DFT results

compound; symmetry; system; functional; remark; result
alpha-germanium(II) selenide; Pnma; point defect Sn_Se, 1 out of 16; r2SCAN+rVV10; -; "lattice parameter along the a axis 11.03 Å; unit-cell edge length b 3.810 Å; c-axis lattice parameter 4.536 Å; average distance from the dopant site to its 3 nearest neighbors 2.721 Å; lattice volume change on a per-atom basis 0.093 %"
BiS2; C2/m; -; rev-vdW-DF2; -; mh* (harmonic average over directions) 0.318 m₀
Zr2SnS6; P-3m1; Te substituting for S (site 3 of 3), 1 in 24; LDA; doubtful: it includes the strain energy of another functional's geometry; substitution energy E_sub 1.56 eV
MgPtPdGe; F-43m; (110) facet, thickness t = 8.8 Å; PET-OMAD-S (machine-learned potential); -; surface formation energy 0.78 J/m2